Simulation summary

compound  space group  theory  result
RaCd$_2$Sb$_2$  P-3m1  r2SCAN  density 6.763 g/cm³; mean distance to the nearest neighbour 3.058 Å; lattice constant a 4.851 Å; lattice constant c 8.366 Å; mean distance from the Sb site to its 4 nearest neighbours 2.938 Å
K$_3$AlGa$_2$O$_6$  C2/m  MACE-MPA-0 (machine-learned potential)  lowest optical phonon at the zone centre (negative if imaginary) 119.6 cm⁻¹